Computed values

| compound | symmetry | method | result | experiment |
|---|---|---|---|---|
| LaPdPtGe2 | I-4m2 | DFT (r2SCAN) | density 9.948 g/cm³; mean distance to the nearest neighbour 2.695 Å; lattice constant a 4.398 Å; lattice constant c 10.11 Å; mean distance from the La site to its 16 nearest neighbours 3.355 Å | - |
| cubic BaPbO$_{3}$ | - | DFT (PBEsol) | density 8.297 g/cm³; mean distance to the nearest neighbour 2.319 Å; lattice constant a 4.283 Å; mean distance from the Pb site to its 6 nearest neighbours 2.141 Å | density 8.3 g/cm³ (perovskite), a = 4.273 Å (cubic perovskite) |